[r2SCAN] monoclinic MoOF3 (molybdenum oxide trifluoride) (P2_1/c): calculated bandgap = 1.7 eV
[r2SCAN] hexagonal Bi3Ge3Y10 (P-62m): calculated bandgap = 0.0 eV
[LDA] orthorhombic BaV2O6 (barium metavanadate) (C222): calculated bandgap = 2.7 eV
[r2SCAN+U+rVV10] orthorhombic Ni3(AsO4)2 (trinickel bis(arsenate)) (Cmce): calculated bandgap = 3.0 eV
[evGW0] trigonal CaMgZnAs2 (calcium magnesium zinc arsenide) (P3m1): calculated bandgap = 1.9 eV
[DD-RSH-CAM] trigonal HoAl3Cl12 (holmium aluminum chloride) (P3_112) (remark: 4f levels left out): calculated bandgap = 8.5 eV
[r2SCAN] Li2Mn3O7 (P-1): calculated bandgap = 2.1 eV
[HSE06] trigonal Li2ZrN2 (lithium zirconium nitride) (P-3m1): calculated bandgap = 2.8 eV